Computed values

rev-vdW-DF2//r²SCAN+rVV10 predicts that the etch step (*O)2SiF2 + Cl2(g) → (*O)SiClF2 + *OCl (Cl2 breaking the Si-O back bond; once the site has reacted with 1 HF) on α-cristobalite SiO2(101) with 4.9 F per nm² (1.63 nm² cell) (remark: not checked against measurements) has an adsorption energy before reaction (negative if bound) of -0.23 eV, a reaction energy (from the separated reactants to the product) of 1.00 eV and a reaction energy (from the separated reactants to the product, at the best site found) of 0.95 eV.
HISS gives a nickel interstitial paired with substitutional bismuth in diamond cubic Si (space group #227) (N↑ − N↓ equivalent to 0 μB at q = +1 and 1 μB at q = 0) (remark: the pair isn't bound at some charges; depends on the cell's size) a mass-weighted displacement ΔQ between the charge states (+1/0) of 0.46 amu^½ Å and a largest displacement of an atom between the charge states (+1/0) of 0.04 Å.
HSE06 on r²SCAN geometries gives an O atom (bonded to 2 In and 2 Zn; 2.19 Å from the defect) at an O vacancy (charge +2; the missing O was bonded to 1 In and 4 Zn; nearest metals Zn at 2.0 Å, Zn at 2.1 Å, Zn at 2.3 Å, In at 2.4 Å and Zn at 3.0 Å) in amorphous indium-zinc oxide (1:3 In:Zn) (remark: such values missed their lab check; a learned potential made the glass; includes a lasting rearrangement of the glass) a quadrupole coupling C_Q of ¹⁷O of 1.52 MHz.
HSE06 ΔSCF on r²SCAN+rVV10 geometries predicts that a surface Al atom (bonded to 3 O, and to F of the adsorbate; 1.7 Å below the adsorbate-free surface's top heavy atom) beside reacted HF (split into F (on Al) and H2O (with OH from the slab, with no bond to the surface)) on hydroxylated α-Al2O3(0001) surface with 5.1 terminal and 5.1 bridging OH groups per nm² (adsorbate coverage of 0.73 per nm²) (remark: its lab check passed, but had no case like this; its calibration, in a metal, may not carry over; other products may be lower) has a core-level Al 2p3/2 binding energy (from the vacuum level of the adsorbate-free surface, calibrated to one measured line) of 79.97 eV.
HSE06 on r²SCAN geometries gives an O atom (bonded to 3 In and 1 Ga; 3.61 Å from the defect) at interstitial H (charge -1; as a hydroxyl; nearest metals In at 2.5 Å, In at 2.6 Å, Zn at 2.6 Å, Zn at 2.7 Å and Zn at 2.7 Å) in amorphous multicomponent oxide with In, Ga and Zn cations in a mole ratio of 3:1:2 (remark: such values missed their lab check; a learned potential made the glass; metals trap two of the electrons, and in HSE06 such forms are almost never as stable as charge +1; includes a lasting rearrangement of the glass) a quadrupole coupling C_Q of ¹⁷O of -2.14 MHz.
r²SCAN gives an O atom (bonded to 2 In and 2 Zn; to 3 In and 1 Zn without the defect; 3.87 Å from the defect) at an O vacancy (charge +2; the missing O was bonded to 1 In and 3 Zn; nearest metals Zn at 1.9 Å, Zn at 2.1 Å, In at 2.5 Å, Zn at 2.6 Å and Zn at 3.1 Å) in amorphous multicomponent oxide with In, Ga and Zn cations in a mole ratio of 2:1:3 (remark: not checked against measurements; a learned potential made the glass; without the cell's charged background, about 0.2 eV higher per unit of positive charge; with the core hole its sign may differ) an initial-state O 1s binding-energy shift (relative to its element's mean in the defect-free film) of 0.01 eV and an initial-state O 1s binding-energy shift (relative to the same atom without the defect) of 0.21 eV.
rev-vdW-DF2 predicts that the elementary step N2H4(ad) → NH2NH(ad) + H(ad) on acac-modified Ru(10-15) (ligand density 1.8 nm⁻²) (1.69 nm² cell, acac: acetylacetonate) has a N-H distance in the transition state (breaking bond) of 1.53 Å, a magnitude of the transition state's imaginary frequency (rigid slab) of 1193 cm-1, a net Bader charge on the adsorbate in the transition state of -0.11 e and a zero-point correction to the forward barrier of -0.25 eV.
r²SCAN predicts that interstitial H near the interface of HfO2/SiO2 on Si(001) (model 2) (0.6 Å into the Si from interface 4, the lower (001) face of Si against SiO2, bonded to 1 O at charge +1, bonded to 1 Hf + 1 Si at charge -1) (remark: one site in one model; one charge is only metastable; its depth differs with its charge; the same calculation in HSE06 missed its lab check) has a transition level above valence band of Si (+1/0) of 1.36 eV and a transition level above valence band of Si (0/-1) of -0.05 eV.
r²SCAN gives a free-standing 0.71 nm thick (0001) film of C1 W1 (space group #187) (conduction along [11-20] at 300 K, decomposed by atomic-sphere projection, ordered array of 6.8 fluorine adatoms per nm² on the upper face of 5 atomic layers ending in tungsten on both sides) a share of the ballistic conductance (on the adsorbed F) of 1.2 %, a share of the ballistic conductance (layer 1 from the top, W) of 34.6 %, a share of the ballistic conductance (layer 2 from the top, C) of 1.2 %, a share of the ballistic conductance (layer 3 from the top, W) of 22.1 %, a share of the ballistic conductance (layer 4 from the top, C) of 3.5 % and a share of the ballistic conductance (layer 5 from the top, W) of 37.4 %.
HSE gives a vacant O site near the interface of orthorhombic-phase HfO2(100) on amorphous SiO2 (2-coordinated site (all Si) in amorphous SiO2, 4.6 Å away from interface 2) (remark: one site in one model) a net spin moment (charge state 0) of 0.00 μB and a shortest distance across the vacancy, Si-Si (charge state 0) of 2.45 Å.
B3LYP-D4/C-PCM gives the first transition state in the aqueous cleavage of the Mo-N bond of MoO2(OH)-NHMoO2OH (a cluster model of the oxidised surface of a nitride of Mo) by HO2⁻ (keeping its O-O bond) (3 further explicit waters, etchant at 1 mol/L, a path on which the metal first binds the new group; at this point: Mo-O forms) a Mo-N distance (bond to the leaving group) of 2.118 Å, a magnitude of the imaginary frequency of 80 cm-1, a Mo-O distance (forming bond) of 3.107 Å and an angle between the forming bond and the bond to the leaving group of 64 degrees.
r²SCAN gives an additional gallium atom in the amorphous La2Si2O7 matrix (charge q = +3, EF − E_VBM = Eg/2, mean of the per-cell minimum-energy sites) (remark: not checked against measurements; a learned potential made the glass) a solution energy (against bulk Ga) of -0.51 eV and a solution energy (against a free Ga atom) of -3.35 eV.
r²SCAN-D4/SMD//B3LYP-D4 predicts that the cleavage of the Si-N bond in Si(OH)3-NHSi(OH)3 (Si3N4 cluster model) by aqueous F⁻ in the presence of NH4⁺ (3 extra explicit H2O, [preassociated etchant] = 1 M, associative mechanism) (remark: this method missed its lab check) has a Gibbs energy of the product complex relative to the separated reactants (25 °C) of -35.0 kJ/mol.
LAK on r²SCAN geometries predicts that an O atom (bonded to 3 Ga; 3.49 Å from the defect) (the lower in coupling of 2 such) at interstitial H (charge -1; as H on metal; nearest metals Ga at 1.7 Å, Ga at 1.9 Å, Ga at 2.8 Å, Ga at 3.2 Å and Ga at 3.3 Å) in amorphous Ga2O3 (remark: such values missed their lab check; a learned potential made the glass; usually not the lowest form at this charge) has a quadrupole coupling C_Q of ¹⁷O of 3.71 MHz.
r²SCAN predicts that C on O's site in HfO2 (space group Pca21) (charge +3, at a 4-fold site of O, C1 symmetry, local vibrational mode: the highest of 2) (remark: its lab check passed, but had no case like this) has an isotope shift of the harmonic wavenumber (¹³C in place of ¹²C at the defect's C) of -24.8 cm-1 and an isotope shift of the harmonic wavenumber (¹⁸O in place of ¹⁶O at an O 1.40 Å from the defect's C) of -14.0 cm-1.
r²SCAN with HSE06 band edges gives scandium substituting for aluminum in α-AlF3 (space group #167) (remark: a further charge may be stable) a highest stable charge of 0.00 e and a lowest stable charge of -1 e.
r²SCAN+rVV10 gives a shorted capacitor of polar (Pca21) Hf0.5Zr0.5O2 (001) between Mo(110) electrodes (8 cation planes thick, ordered alloy, bcc Mo strained to fit the film, abrupt single-domain model, polarization counted from cubic fluorite, with V in place of all the outermost cations and 1/2 O added for each outermost cation at its top interface) (remark: not checked against measurements; sensitive to spin; such voltages were far off in lab checks, mostly with the wrong sign) a built-in voltage (top electron barrier minus bottom, at zero displacement field) of 0.69 V.
DD-r²SCAN predicts that Ag on Hf's site in HfZrO4 (space group Pc) (net spin 0 μB at charge -1 and 1 μB at charge -2) (remark: the host also self-traps holes; such barriers missed their lab check, and real ones can be far lower) has a classical capture barrier from the configuration-coordinate curves (hole capture at charge -2) of 0.33 eV and a Marcus capture barrier (hole capture at charge -2) of 0.20 eV.
r²SCAN predicts that a Zn atom (bonded to 6 O; 3.82 Å from the defect) at an O vacancy holding one H (charge +1; as H on metal; the missing O was bonded to 2 Ga and 2 Zn; nearest metals Ga at 1.8 Å, Ga at 2.1 Å, Zn at 2.4 Å, Zn at 2.4 Å and Zn at 3.5 Å) in amorphous gallium-zinc oxide (1:1 Ga:Zn) (remark: such values missed their lab check; a learned potential made the glass) has a quadrupole coupling C_Q of ⁶⁷Zn of 15.0 MHz and a field-gradient asymmetry η of 0.64.
r²SCAN gives an O atom (bonded to 3 Ga; 2.99 Å from the defect) at an O vacancy (charge 0; the missing O was bonded to 2 Ga and 1 Zn; nearest metals Ga at 1.5 Å, Ga at 1.6 Å, Zn at 2.4 Å, Zn at 3.1 Å and Ga at 3.2 Å) in amorphous gallium-zinc oxide (2:1 Ga:Zn) (remark: such values missed their lab check; a learned potential made the glass) a quadrupole coupling C_Q of ¹⁷O of 4.51 MHz and a field-gradient asymmetry η of 0.46.
RPBE//rev-vdW-DF2 predicts that AlI on Al/Cu-terminated η2-CuAl(001) (axis setting b < c < a) (remark: the same calculation in rev-vdW-DF2 missed its lab check) has an adsorption energy (negative if bound) of -1.58 eV and a formation energy (against Al(s), HI(g) and H2(g)) of -1.17 eV.
HSE06 ΔSCF on r²SCAN+rVV10 geometries gives an O atom (in C4H13HfN2O; bonded to H and Hf; accepting an H bond from O) of the adsorbed product of the step O-Hf(NMe2)3* + H2O → O-Hf(NMe2)2(OH)* + HNMe2 (earlier: Hf(NMe2)4 binds at O-H and loses NMe2 as HNMe2) on am-InGaZnO4 with a surface OH concentration of 6.9 per nm² (adsorbate coverage of 0.86 per nm²) (remark: its lab check passed, but had no case like this; one small patch, and a learned potential made the glass; the surface is metastable, as it has a lower form; the product may have lower forms) a core-level O 1s binding energy (from the vacuum level of the adsorbate-free surface, calibrated to one measured line) of 536.14 eV and a core-level O 1s binding-energy shift (relative to the substrate's own line) of 1.60 eV.
rev-vdW-DF2 gives substitutional H on one Si site 1.5 Å below the Si-terminated IrSi(011) surface (b < a < c convention, H at the vacancy's side, vacancy formation taken into account) (remark: this method missed its lab check on pure metals) a substitution energy (H taken from gaseous ½ H2, Si returned to solid Si) of 2.62 eV.
harmonic transition-state theory on rev-vdW-DF2 predicts that the reaction Co(tmeda)Cl2* + Si* → Co(tmeda)Cl* + SiCl* on Si-terminated CoSi2(111) (tmeda: tetramethylethylenediamine) (remark: this method missed its lab check on barriers; the barrier may be too low, as DFT didn't follow the whole path; a lower minimum lies just before the saddle) has a log10 of the forward rate constant in s⁻¹ (200 °C, per site at unit coverages) of 12.5, a log10 of the forward rate constant in s⁻¹ (300 °C, per site at unit coverages) of 12.2 and a log10 of the forward rate constant in s⁻¹ (400 °C, per site at unit coverages) of 12.1.
GGA-PBEsol predicts that Nb self-diffusion along the Σ5 (210)[001] symmetric tilt grain boundary in bcc Nb (remark: the same calculation in r2SCAN missed its lab check) has an activation energy including any defect formation (along [001]) of 0.80 eV.
ωB97M-V//ωB97X-D3(BJ) gives the gas-phase dissociation Ni(dmae)2⁺ → Ni(dmae)⁺ + dmae (dmae: 2-dimethylaminoethoxo) (remark: not checked against measurements) a dissociation energy at 0 K of 4.48 eV.
ωB97X-D3(BJ) gives the saddle point for the gas-phase TaI5 + SiHCl3 → Ta(SiCl3)I4 + HI silylation reaction (along the singlet reaction coordinate) a magnitude of the imaginary frequency of 55 cm-1, a Ta-Cl distance (additional bond between the two reactants) of 3.35 Å, a Ta-Cl Mayer bond order (additional bond between the two reactants) of 0.12 and a total Hirshfeld charge on the first reactant's atoms of 0.12 e.
RPBE gives an ordered alloy with Y on 1 of 4 Al sites in Al1 N1 (space group #186) (hexagonal wurtzite, P3m1-symmetric Al3YN4 cell with no net charge, containing pure Y (0001) atomic layers, stretched along [0001], free of lateral and shear stress) (remark: the cell distorts with no load, and only one orientation of that was followed; a plane has slipped, so the cell is no longer wurtzite) a true tensile stress (at 1% tensile strain) of 3.09 GPa, a true tensile stress (at 2.5% tensile strain) of 7.67 GPa, a true tensile stress (at 5% tensile strain) of 14.8 GPa, a true tensile stress (at 7.5% tensile strain) of 20.9 GPa and a true tensile stress (at 10% tensile strain) of 25.3 GPa.
ωB97X-D3(BJ) predicts that gaseous SeCl(NEt2)⁺ (doublet, cation of: chloro(diethylamido)selenium) (remark: the ion is at best metastable) has a Hirshfeld charge on the Se atom of 0.44 e, a Hirshfeld charge on the Cl atom of 0.07 e, a Hirshfeld charge on the diethylamido ligand of 0.49 e, a Hirshfeld spin population on the Se atom of 0.38, a Hirshfeld spin population on the Cl atom of 0.05 and a Hirshfeld spin population on the diethylamido ligand of 0.57.
HSE06 ΔSCF on r²SCAN+rVV10 geometries gives a C atom (in C2H5O; bonded to 2 H, O and C) of reacted EtOH (split into C2H5O (on Zr) and H (on O)) on clean m-ZrO2(001) (adsorbate coverage of 0.93 per nm²) (remark: its lab check passed, but had no case like this; the surface is metastable, as it has a lower form; other products may be lower) a core-level C 1s binding energy (from the vacuum level of the adsorbate-free surface, calibrated to one measured line) of 291.68 eV.
detailed balance with unit sticking on r²SCAN+rVV10//rev-vdW-DF2 predicts that CH3OH/Ir(100) (remark: the same calculation in rev-vdW-DF2 missed its lab check on binding energies) has a log10 of the desorption rate constant in s⁻¹ (200 °C) of 6.9, a log10 of the desorption rate constant in s⁻¹ (300 °C) of 8.5 and a log10 of the desorption rate constant in s⁻¹ (400 °C) of 9.5.
PBEsol on r²SCAN+rVV10 geometries gives a t-Hf0.5Zr0.5O2 (101) slab in vacuum (P42/nmc, 6 cation layers) (indexed on a 3.6 × 3.6 × 5.2 Å cell, Hf and Zr in alternate planes, bare, doped with 1 Y for Hf and 1 interstitial H per 45 Å² cell, dopants in the second cation layer) (remark: the same calculation in r2SCAN+rVV10 missed its lab check; the doped film is only metastable; the doped film is only metastable with the dopants in the middle) a segregation energy from the film's middle (negative if favorable) of -0.572 eV per Y.